DFT results

compound & symmetry & system & method & remark & result \\
\hline
Ti$_{2}$RuPt$_{5}$ & Pbam & neutral Pt$_{\mathrm{Ru}}$, 32-atom cell & GGA-PBEsol & - & near-Fermi-level density of states (DOS, window half-width ≈ 0.4 eV) 0.490 states/eV per atom \\
Rh$_{2}$AgGa$_{2}$ (100) & P4/mbm & 14.2 Å film & r²SCAN & - & average nearest-neighbor distance ⟨d$_{NN}$⟩ 2.548 Å; distance between the top and bottom atomic planes of the slab 12.78 Å; shortest nearest-neighbor distance 2.471 Å \\
Y$_{2}$NiGe$_{3}$ & P6/mmm & - & GGA-PBEsol & - & near-Fermi-level density of states (DOS, window half-width ≈ 0.4 eV) 0.382 states/eV per atom \\
Sc$_{3}$RhGaAl$_{2}$SnGe & Pm & - & r²SCAN & - & heat of formation -0.83 eV per atom \\
Ba$_{2}$SrO$_{3}$ & Immm & - & HSE06 & - & calculated band gap 3.50 eV \\
Sb2SeS3 & Cm & - & rVV10 & - & heat of formation -0.31 eV per atom \\
Cd5Se4Te & I-4 & - & PET-OMat-S (machine-learned potential) & - & lowest zone-centre optic mode frequency (negative when imaginary) 43.67 cm-1 \\
Ta3Te2 & I4/mmm & - & r2SCAN+D3(BJ) & - & volume 22.1 A^3/atom \\
ZrTiSnS6 & R3 & sheet, 2 layers & r2SCAN+D3(BJ) & doubtful: the cells may differ in a second way, such as a distortion that only some of them made, so their differences needn't come from the stated change & VBM depth below vacuum 6.76 eV \\
Pt$_{5}$Cu (110) & P4/mmm & 7.8 Å film & vdW-DF3-opt2 & - & vacuum work function 5.82 eV \\
Ni5Cu3In4 & P3m1 & Pb substituting for In (next to 3 Cu, 3 In and 8 Ni), 1 in 12 & LDA & - & near-Fermi-level density of states (DOS, window half-width ≈ 0.4 eV) 0.575 states/eV per atom \\
CoPt$_{3}$Cu$_{4}$ & C2 & - & GGA-PBEsol & doubtful: it relaxed to a cell whose proportions differ from the given one's by over 8% & volume 12.7 A^3/atom \\